DFT results

Compound	Space group	Case	Functional	Remark	Result
trigonal Cd4 Mg1 Te6 Zn1	P3m1	Sb-on-Te substitution (Sb_Te) (site 5 of 6), doped with 16.7% antimony	HSE03	doubtful: a missing or small moment may come from starting with too little spin, or none	total magnetic moment per cell 0.000 μ_B; largest local magnetic moment (spin contribution) 0.000 μ_B
tetragonal Co1 Mg1 Sc2	P4/mmm	Zr-on-Sc substitution (Zr_Sc), substituted fraction x = 1/16	r2SCAN+rVV10	-	total magnetic moment per cell 9.166 μ_B; largest local magnetic moment (spin contribution) 1.481 μ_B
tetragonal Ba₂YTaO₆	-	Ca-on-Y substitution (Ca_Y), substituted fraction x = 1/4	DFT (PBEsol)	doubtful: the moment doesn't fit the electron count, so bands are partly filled on this k-mesh	total magnetic moment per cell 0.800 μ_B; largest local magnetic moment (spin contribution) 0.044 μ_B
rhombohedral Ba4 O6 Pt1	R-3c	In-on-Pt substitution (In_Pt), substituted fraction x = 1/4	DFT (r2SCAN)	doubtful	total magnetic moment per cell 0.926 μ_B
tetragonal N2 Na1 Ta1	I-42d	O-on-N substitution (O_N), substituted fraction x = 1/16	r2SCAN+D3(BJ)	doubtful: the moment doesn't fit the electron count, so bands are partly filled on this k-mesh	total magnetic moment per cell 0.532 μ_B; largest local magnetic moment (spin contribution) 0.038 μ_B
trigonal H6 K2 Na1 Rh1	P-3m1	Ca-on-K substitution (Ca_K), substituted fraction x = 1/12	hybrid DFT (HSE06)	doubtful	total magnetic moment per cell 0.500 μ_B; largest local magnetic moment (spin contribution) 0.043 μ_B
tetragonal SrTiO₃	-	Mo-on-Sr substitution (Mo_Sr), substituted fraction x = 1/8	PBEsol+SOC	doubtful: the moment doesn't fit the electron count, so bands are partly filled on this k-mesh	total magnetic moment per cell 3.29 μ_B; largest local magnetic moment (spin contribution) 2.365 μ_B; maximum magnitude of the site-projected orbital moment 0.021 μ_B
Hf4SSe7	Pm	Ta substituting for Hf (site 3 of 4), 1 in 8	rVV10	doubtful: the moment doesn't fit the electron count, so bands are partly filled on this k-mesh	total magnetic moment per cell 0.781 μ_B; largest local magnetic moment (spin contribution) 0.316 μ_B
rhombohedral F3 Hg1 Na1	R3c	neutral Na-on-Hg antisite (Na_Hg), 40-atom supercell	DFT (r2SCAN)	-	total magnetic moment per cell 1 μ_B; largest local magnetic moment (spin contribution) 0.077 μ_B
hexagonal Hg1 Rb6 S4	P6₃mc	Au-on-Hg substitution (Au_Hg), substituted fraction x = 1/4	DFT-LDA	-	total magnetic moment per cell 1.001 μ_B; largest local magnetic moment (spin contribution) 0.234 μ_B
orthorhombic N2 Sc1 Y1	Pmm2	C-on-N substitution (C_N) (site 6 of 8), substituted fraction x = 1/16	SOGGA	doubtful	total magnetic moment per cell 0.350 μ_B; largest local magnetic moment (spin contribution) 0.085 μ_B
orthorhombic Se3 Te1 W2	Pmm2	Bi-on-Te substitution (Bi_Te), substituted fraction x = 1/4	rVV10	doubtful: the moment doesn't fit the electron count, so bands are partly filled on this k-mesh	total magnetic moment per cell 0.751 μ_B; largest local magnetic moment (spin contribution) 0.116 μ_B
monoclinic Cl1 Cu1 H3 O3 Zn1	P2₁/m	neutral H vacancy (V_H) (site 1 of 2), 36-atom supercell	r2SCAN+D3(BJ)	-	total magnetic moment per cell 3 μ_B; largest local magnetic moment (spin contribution) 0.691 μ_B
hexagonal Mo1 S4 W1	P-6m2	Bi-on-S substitution (Bi_S) (next to 3 Mo), substituted fraction x = 1/16	DFT (PBEsol)	-	total magnetic moment per cell 0.930 μ_B; largest local magnetic moment (spin contribution) 0.278 μ_B
ilmenite-type CaSnO₃	-	Pd-on-Ca substitution (Pd_Ca), substituted fraction x = 1/6	DFT (PBEsol)	-	total magnetic moment per cell 2 μ_B; largest local magnetic moment (spin contribution) 1.233 μ_B
cubic Ag1 Cs2 F6 Sc1	Fm-3m	neutral native Ag interstitial (Agᵢ), 40-atom supercell	WC	doubtful: the moment doesn't fit the electron count, so bands are partly filled on this k-mesh	total magnetic moment per cell 0.873 μ_B; largest local magnetic moment (spin contribution) 0.139 μ_B